Task: estimate the DFT-HSE06 result for an O vacancy near the interface of HfO2/SiO2 on Si(001) (model 2) (1.0 Å into the amorphous SiO2 from interface 1, the upper (001) face of Si against SiO2) (remark: one site in one model; one charge is only metastable; this method missed its lab check).
Answer: thermodynamic charge-state transition energy (+2/0) from the top of the silicon valence band -0.82 eV and thermodynamic charge-state transition energy (+1/0) from the top of the silicon valence band -1.87 eV

Q: What does DFT-HSE06 give for a regular Si-Si bond with added Cl near the interface of nitrided SiO2 on Si(001) (1.2 Å into the Si from interface 1) (remark: one site in one model; this method missed its lab check)?
A: The thermodynamic charge-state transition energy (+1/-1) from the top of the silicon valence band is 0.51 eV.